Calculations on CmSe<sub>2</sub> in Fm-3m, #225 with DFT-HSE06 yield a N(E) within ~0.2 eV of E<sub>F</sub> of 0.399 states/eV per atom, a DOS spin polarization near E<sub>F</sub> of 51.77 % and a maximum local spin moment of 6.707 μB.
With DFT-HSE06, we obtain for PbCdSnTe3 in Imm2 a N(E) within ~0.2 eV of E<sub>F</sub> of 0.055 states/eV per atom.
With GAM, we obtain for MnFe2PtNi2 in P2/m a N(E) within ~0.2 eV of E<sub>F</sub> of 0.665 states/eV per atom, a DOS spin polarization near E<sub>F</sub> of -50.27 % and a maximum local spin moment of 3.577 μB.
With DFT-PBEsol, we obtain for Ta<sub>2</sub>Nb<sub>2</sub>CN<sub>3</sub> in Cm, #8 (-3% [100] uniaxial strain) a N(E) within ~0.2 eV of E<sub>F</sub> of 0.309 states/eV per atom, a strain energy per atom of 17.04 meV atom⁻¹ and a uniaxial stress σ (positive in tension) of -17.14 GPa.
Calculations on TaRhCoCu in F-43m with DFT-r2SCAN yield a N(E) within ~0.2 eV of E<sub>F</sub> of 0.277 states/eV per atom, an average v<sub>F</sub> of 4.107 10⁵ m/s, a polycrystalline shear modulus in the Voigt-Reuss-Hill approximation of 60.83 GPa, a Young's modulus (Voigt–Reuss–Hill average) of 168.4 GPa, a second-order elastic constant C<sub>11</sub> of 268.3 GPa and a second-order elastic constant C<sub>12</sub> of 229.2 GPa.
With DFT-HSE06, we obtain for Hf3TiFe4 in P4/mmm a N(E) within ~0.2 eV of E<sub>F</sub> of 0.126 states/eV per atom.
With TASK, we obtain for IrCoZn<sub>2</sub> in P4/mmm, #123 a N(E) within ~0.2 eV of E<sub>F</sub> of 0.517 states/eV per atom, an average v<sub>F</sub> of 5.025 10⁵ m/s, a DOS spin polarization near E<sub>F</sub> of -29.28 % and a maximum local spin moment of 1.737 μB.
Calculations on Mn<sub>6</sub>RuPd in Pm-3, #200 (cell parameters taken from V<sub>6</sub>RuPd) with r²SCAN+rVV10 (remark: doubtful) yield a N(E) within ~0.2 eV of E<sub>F</sub> of 0.867 states/eV per atom, a DOS spin polarization near E<sub>F</sub> of -7.86 % and a maximum local spin moment of 3.523 μB.
Calculations on YZnAl in Imm2, #44 (cell parameters taken from YZnGa) with DFT-PBEsol yield a N(E) within ~0.2 eV of E<sub>F</sub> of 0.661 states/eV per atom.
Calculations on Mg<sub>4</sub>LaAl<sub>3</sub> in P4/mmm, #123 (ε<sub>biax</sub> = -3% in the (100) plane) with TM yield a N(E) within ~0.2 eV of E<sub>F</sub> of 0.338 states/eV per atom and an average in-plane normal stress (+ tensile, − compressive) of -3.274 GPa.
With DFT (LDA), we obtain for FePt<sub>3</sub> in I4/mmm, #139 a N(E) within ~0.2 eV of E<sub>F</sub> of 1.170 states/eV per atom, an average v<sub>F</sub> of 2.821 10⁵ m/s, a DOS spin polarization near E<sub>F</sub> of -8.51 %, a maximum local spin moment of 2.985 μB and an orbital magnetic moment of the most magnetic element of 0.093 μB. In experiments on FePt3 (Pm-3m), the ordered moment is 3.3 μB (for Fe).
With HISS, we obtain for Li<sub>7</sub>Al in P-1, #2 a N(E) within ~0.2 eV of E<sub>F</sub> of 0.295 states/eV per atom.
With DFT (LDA), we obtain for BaIrPtO<sub>6</sub> in P312, #149 (ε<sub>biax</sub> = -0.5% in the (0001) plane) a N(E) within ~0.2 eV of E<sub>F</sub> of 0.793 states/eV per atom, a DOS spin polarization near E<sub>F</sub> of 5.67 % and a maximum local spin moment of 0.387 μB.
With DFT-PBEsol, we obtain for Zr<sub>3</sub>Ga<sub>4</sub> in Immm, #71 a N(E) within ~0.2 eV of E<sub>F</sub> of 0.457 states/eV per atom.
Calculations on CrRu<sub>3</sub> in Pm-3m, #221 (uniaxially strained by +2.4% along [001], zero transverse strain) with BEEF-vdW yield a N(E) within ~0.2 eV of E<sub>F</sub> of 1.195 states/eV per atom, an average v<sub>F</sub> of 4.032 10⁵ m/s, a strain energy per atom of 9.321 meV atom⁻¹ and a uniaxial stress σ (positive in tension) of 8.934 GPa.
Calculations on YSi<sub>2</sub> in P6/mmm, #191 (+2% [0001] uniaxial strain) with TPSS yield a N(E) within ~0.2 eV of E<sub>F</sub> of 0.569 states/eV per atom and an average v<sub>F</sub> of 7.131 10⁵ m/s.
With optB86b-vdW, we obtain for ZrRu<sub>3</sub>N<sub>4</sub> in Cmmm, #65 (at p = 12 GPa) a N(E) within ~0.2 eV of E<sub>F</sub> of 0.915 states/eV per atom.
With PBEsol+SOC, we obtain for Hf<sub>2</sub>VAl in P4/mmm, #123 a N(E) within ~0.2 eV of E<sub>F</sub> of 1.145 states/eV per atom, a maximum local spin moment of 0.730 μB and a magnitude of the largest atomic orbital magnetic moment of 0.075 μB.
Calculations on Ca2TaHfO6 in R3 with DFT-PBEsol yield a N(E) within ~0.2 eV of E<sub>F</sub> of 0.302 states/eV per atom.
With SOGGA, we obtain for NbSiSe in P4/nmm, #129 (ε<sub>biax</sub> = -1.6% in the (001) plane) a N(E) within ~0.2 eV of E<sub>F</sub> of 0.442 states/eV per atom.
With DFT-PBEsol, we obtain for Sr<sub>2</sub>AuGa in Amm2, #38 a N(E) within ~0.2 eV of E<sub>F</sub> of 0.801 states/eV per atom, an average v<sub>F</sub> of 3.859 10⁵ m/s, a polycrystalline shear modulus in the Voigt-Reuss-Hill approximation of 11.87 GPa, a Young's modulus (Voigt–Reuss–Hill average) of 31.96 GPa, a VRH Poisson's ratio of 0.347 and an aggregate compressional wave velocity V<sub>P</sub> of 2.850 km/s.
Calculations on MoRuCoSi<sub>3</sub> in Pmm2, #25 with DFT-r2SCAN yield a N(E) within ~0.2 eV of E<sub>F</sub> of 0.446 states/eV per atom.
With DFT-HSE06, we obtain for Cd<sub>4</sub>SnSe<sub>5</sub> in I4/mmm, #139 a N(E) within ~0.2 eV of E<sub>F</sub> of 0.087 states/eV per atom.
Calculations on Fe2Rh5Pt in I4/mmm with DFT-r2SCAN yield a N(E) within ~0.2 eV of E<sub>F</sub> of 0.714 states/eV per atom, a DOS spin polarization near E<sub>F</sub> of -0.28 % and a maximum local spin moment of 3.285 μB.
With DFT-PBEsol, we obtain for Co<sub>5</sub>Cu<sub>3</sub> in R-3m, #166 (+2.25% biaxial strain in (0001), no Poisson relaxation) a N(E) within ~0.2 eV of E<sub>F</sub> of 1.089 states/eV per atom, a DOS spin polarization near E<sub>F</sub> of -70.65 %, a maximum local spin moment of 1.748 μB, a strain energy per atom of 13.94 meV atom⁻¹ and an average in-plane normal stress (+ tensile, − compressive) of 10.34 GPa.
With DFT-r2SCAN, we obtain for Ta2MoRe in Fm-3m a N(E) within ~0.2 eV of E<sub>F</sub> of 0.463 states/eV per atom, an average v<sub>F</sub> of 7.205 10⁵ m/s, a polycrystalline shear modulus in the Voigt-Reuss-Hill approximation of 122.5 GPa, a Young's modulus (Voigt–Reuss–Hill average) of 319.6 GPa, a second-order elastic constant C<sub>11</sub> of 477.9 GPa and a second-order elastic constant C<sub>12</sub> of 170.2 GPa.
With DFT-PBEsol, we obtain for TaZnIn<sub>2</sub> in P4/mmm, #123 a N(E) within ~0.2 eV of E<sub>F</sub> of 0.629 states/eV per atom and an average v<sub>F</sub> of 5.085 10⁵ m/s.
Calculations on YCu<sub>2</sub>Al<sub>3</sub> in P6/mmm, #191 with DFT-HSE06 yield a N(E) within ~0.2 eV of E<sub>F</sub> of 0.206 states/eV per atom.
Calculations on Hf<sub>2</sub>VPt in P4/mmm, #123 with DFT-HSE06 yield a N(E) within ~0.2 eV of E<sub>F</sub> of 0.787 states/eV per atom and an average v<sub>F</sub> of 4.626 10⁵ m/s.
With DFT-r2SCAN, we obtain for Ca<sub>2</sub>HfNbSe<sub>6</sub> in P4/mmm, #123 a N(E) within ~0.2 eV of E<sub>F</sub> of 0.312 states/eV per atom.
With DFT (LDA), we obtain for RhAg3Cu4 in P2/m (+2.4% biaxial strain in the (001) plane) a N(E) within ~0.2 eV of E<sub>F</sub> of 0.514 states/eV per atom.
With DFT-PBEsol, we obtain for Zr2Au4Ag3 in C2/m a N(E) within ~0.2 eV of E<sub>F</sub> of 0.407 states/eV per atom.